Calculated properties

Pd4S (110) [P-42_1c]/LiF (100) [Fm-3m] interface / r2SCAN+rVV10 / shortest distance across: 2.25 Å / interface dipole: 1.24 eV
Im-3m Ta(100) on Pnma BeAl2O4(100) / r2SCAN+rVV10 / shortest distance across: 2.11 Å / interface dipole: 1.33 eV
ThIr5 (10-10) [P6/mmm]/HfO2 (10-1) [P2_1/c] interface / r2SCAN+rVV10 / shortest distance across: 2.17 Å / interface dipole: -0.149 eV
P63/mmc Zr2InN(0001) on F-43m InP(111)B, fit 2 / r2SCAN+rVV10 / shortest distance across: 2.57 Å / interface dipole: -0.550 eV
NiB (111) [Cmcm]/AlGaN2 (010) [Pmc2_1] [wurtzite (10-10)] interface, lattice match 3 / r2SCAN+rVV10 / shortest distance across: 1.39 Å / interface dipole: 0.909 eV
TmAu (100) [Pm-3m]/YSF (10-10) [P6_3/mmc] interface / r2SCAN+rVV10 / shortest distance across: 2.21 Å / interface dipole: 0.211 eV
PdCu3 (111) [Pm-3m]/YOF (0001) [R-3m] interface / r2SCAN+rVV10 / shortest distance across: 2.36 Å / interface dipole: 0.713 eV
W (110) [Im-3m]/Gd2Sn2O7 (110) [Fd-3m] interface / r2SCAN+rVV10 / shortest distance across: 1.84 Å / interface dipole: 2.06 eV
Fm-3m Al(111) on P63/mcm Zr5Al3C(0001), fit 2 / r2SCAN+rVV10 / shortest distance across: 2.05 Å
Imm2 Cu2GeTe3(121) on Cmc21 Al4CO4(010) / r2SCAN+rVV10 / shortest distance across: 1.93 Å / interface dipole: -1.31 eV
TaN (11-20) [P-6m2]/CuGaSe2 (103) [I-42d] interface / r2SCAN+rVV10 / shortest distance across: 1.92 Å / interface dipole: -0.508 eV
Fm-3m Cu(100) on I-42d CdSnP2(100) / r2SCAN+rVV10 / shortest distance across: 2.21 Å / interface dipole: -0.254 eV
TaO2 (110) [P4_2/mnm]/PbTiO3 (100) [Pm-3m] interface / r2SCAN+rVV10 / shortest distance across: 1.91 Å / interface dipole: 0.541 eV
Pm-3m YB6(110) on Fm-3m PbTe(110) / r2SCAN+rVV10 / shortest distance across: 2.32 Å / interface dipole: 1.51 eV
PdTe (10-11) [P6_3/mmc]/CdSe (10-10) [P6_3mc] interface / r2SCAN+rVV10 / shortest distance across: 2.57 Å / interface dipole: -0.163 eV
Ir (100) [Fm-3m]/Ba2ZrO4 (001) [I4/mmm] interface / r2SCAN+rVV10 / shortest distance across: 1.95 Å / interface dipole: 3.67 eV
ThTe (111) [Pm-3m]/K2S (111) [Fm-3m] interface / r2SCAN+rVV10 / shortest distance across: 2.92 Å / interface dipole: 2.57 eV
ZrTe2 (0001) [P-3m1]/BaTiO3 (100) [Amm2] interface / r2SCAN+rVV10 / shortest distance across: 3.47 Å / interface dipole: 1.76 eV
Bi3Se4 (0001) [R-3m]/InGaZnO4 (11-20) [R3m] interface / r2SCAN+rVV10 / shortest distance across: 2.76 Å / interface dipole: -0.541 eV
Pnnm PtGe2(010) on P21/c ZrO2(11-1) / r2SCAN+rVV10 / shortest distance across: 1.85 Å / interface dipole: 0.626 eV
Nb5Te4 (110) [I4/m]/TaN (11-20) [P-62m] interface / r2SCAN+rVV10 / shortest distance across: 2.09 Å
Pnma NiSi(001) on R-3 SbI3(01-12) / r2SCAN+rVV10 / shortest distance across: 2.50 Å / interface dipole: -0.335 eV
Tb (10-10) [P6_3/mmc]/Pr2O3 (100) [Ia-3] interface / r2SCAN+rVV10 / shortest distance across: 2.15 Å / interface dipole: 4.55 eV
Fm-3m Au(100) on R-3m AgInO2(01-12) / r2SCAN+rVV10 / shortest distance across: 2.28 Å / interface dipole: 0.248 eV